Compound & System & Method & Remark & ⟨ICOHP⟩ of F–Ru bonds, added F bound to 2 Ru [eV] & ⟨ICOBI⟩(F–Ru), added F, CN_Ru = 2 \\
\hline
initially bare Ru(10-10), after adsorbing 6.5 F per nm² & 0.92 nm² cell & r2SCAN+rVV10 & from a provisional projection; its electronic state is in doubt; r2SCAN+rVV10's magnetism here may be an artefact & -2.28 & 0.26 \\